{"formula": "(La, Ti)-codoped Hf0.5Zr0.5O2 in the antipolar Pbca structure (6.25% and 3.12% cation substitution, respectively, with compensating vacancies at 1.56% of O sites)", "case": "relaxed lattice parameters and positions (zero stress), one Zr15Hf14La2TiO63 SQS, no configurational averaging", "xc": "r²SCAN+rVV10", "mean net Bader charge of La [e]": 2.14, "mean net Bader charge of Hf [e]": 2.72, "mean net Bader charge of Zr [e]": 2.69, "mean net Bader charge of Ti [e]": 2.35, "mean net Bader charge of O [e]": -1.35}
{"formula": "borophosphosilicate glass with three B and two P to 14 Si (modelled as Si28B6P4O75)", "case": "one H2 molecule, at one cell's lowest site, centred 2.98 Å from the nearest atom of the undisturbed glass, closest contact H to O 2.73 Å, at rest", "xc": "r²SCAN+rVV10", "remark": "the glass is a bond-switching model", "highest harmonic frequency of the guest (host atoms fixed) [cm-1]": 4350, "2nd highest harmonic frequency of the guest (host atoms fixed) [cm-1]": 270, "3rd highest guest harmonic frequency in the frozen-host approximation [cm-1]": 250, "4th highest guest harmonic frequency in the frozen-host approximation [cm-1]": 190, "5th highest guest harmonic frequency in the frozen-host approximation [cm-1]": 170}
{"formula": "a shorted capacitor of polar (Pca21) Hf0.5Zr0.5O2 (001) between Re(0001) electrodes", "case": "8 cation planes thick, ordered alloy, hcp Re strained to fit the film, abrupt single-domain model, polarization counted from cubic fluorite", "xc": "r²SCAN+rVV10", "remark": "not checked against measurements", "bulk ⟨Δz⟩ (mean out-of-plane polar cation–anion offset) [Å]": 0.29}
{"formula": "held-flat layered hexagonal GaN with O on the anion sublattice (12.5% of sites) and compensating vacancies on the cation sublattice (4.17% of sites)", "case": "Ga46N42O6 supercell, cell shape and volume relaxed to zero stress", "xc": "r²SCAN+rVV10", "remark": "not checked against measurements", "a-axis lattice parameter [Å]": 3.304, "c-axis length [Å]": 4.648}
{"formula": "a-InGaZnO (In:Ga:Zn = 1:2:1)", "case": "In atom (bonded to 6 O at 2.06 to 2.42 Å), defect-free quenched configuration #4", "xc": "LAK on r²SCAN geometries", "remark": "such values missed their lab check, which had only other elements; a learned potential made the glass", "quadrupole coupling constant C_Q of ¹¹⁵In [MHz]": 202}
{"formula": "corundum (Al2O3)", "case": "interstitial Fe (Fe_{i}), charge 0, spin 1, about S6 symmetry, nucleus: Al with 6 O at 1.87 to 2.05 Å and 1 Fe at 2.13 Å, 2.13 Å from the atom with the most spin, mean of 2 alike", "xc": "DD-PBE0 on HSE06 geometries", "remark": "the isotropic part lacks core polarization", "²⁷Al Fermi contact coupling A_iso [MHz]": -66.9, "axial hyperfine coupling constant b of ²⁷Al with A∥ = a + 2b [MHz]": 0.17}
{"formula": "amorphous In-Zn oxide (In:Zn = 1:1)", "case": "O atom (neighbours Zn at 1.96 Å (which has 4 O), In at 2.03 Å (5 O), In at 2.13 Å (5 O); 2.53 Å from the defect) at an O vacancy (charge +2; the missing O was bonded to 4 In; nearest metals In at 2.1 Å, In at 2.3 Å, In at 2.6 Å, In at 2.7 Å and Zn at 3.0 Å)", "xc": "r²SCAN", "remark": "not checked against measurements; a learned potential made the glass; includes a lasting rearrangement of the glass; without the cell's charged background, about 0.2 eV higher per unit of positive charge; with the core hole its sign may differ", "O 1s binding energy shift without final-state effects, relative to the O average in the defect-free film [eV]": 0.11, "O 1s binding energy shift without final-state effects, relative to the same atom in the absence of the defect [eV]": -0.31}
{"formula": "gaseous Mg(NMe2)", "case": "name: (dimethylamido)magnesium", "xc": "ωB97M-V without VV10//ωB97X-D3(BJ)", "dipole moment μ [D]": 1.70}
{"formula": "cyclo[C(C(CH2)(CH3))CHCHC(CH3)CHCH] adsorbed on Ru(0001)", "xc": "detailed balance with unit sticking on RPBE//rev-vdW-DF2", "remark": "the same calculation in rev-vdW-DF2 missed its lab check on binding energies", "base-10 logarithm of the desorption rate constant in s⁻¹ at 200 °C": 7.9, "base-10 logarithm of the desorption rate constant in s⁻¹ at 300 °C": 10.1, "base-10 logarithm of the desorption rate constant in s⁻¹ at 400 °C": 11.6}
{"formula": "Si(CH3)2(NH2)–NHSiH3 + H2O (aqueous Si–N cleavage assisted by H3PO4, SiCN cluster model)", "case": "1 M etchant, 3 more waters treated explicitly, associative channel", "xc": "ωB97M-V/C-PCM//B3LYP-D4", "remark": "this method missed its lab check; the change with temperature is unreliable; ωB97M-V's Si-N barriers are far below those from measured etch rates", "lg(k/s⁻¹) per bond from Eyring theory at 80 °C and c(etchant) = 1 mol/L": 4.8, "lg(k/s⁻¹) per bond from Eyring theory at 160 °C and c(etchant) = 1 mol/L": 4.3}
{"formula": "CoSi2(111) without adsorbates, its outer trilayer consisting of one Co plane between two Si planes", "case": "C atom (bonded to 3 H and C; one of 2 alike) of intact adsorbed HNEt2, θ = 0.91 nm⁻²", "xc": "PBEsol ΔSCF on r²SCAN+rVV10 geometries", "remark": "its lab check passed, but had no case like this; the hole is probably overscreened in this small cell", "carbon 1s electron binding energy below the Fermi level after calibration against a single experimental peak [eV]": 285.32}
{"formula": "H-covered Si(001)-2×1, with one C atom just under the site", "case": "reaction SiH2(g) + H* → SiH3* (insertion in a surface bond) at a surface Si atom, 2.36 nm² cell", "xc": "r²SCAN+rVV10", "remark": "not checked against measurements; a structure isn't fully relaxed", "reaction energy from separated reactants to product [eV]": -2.93}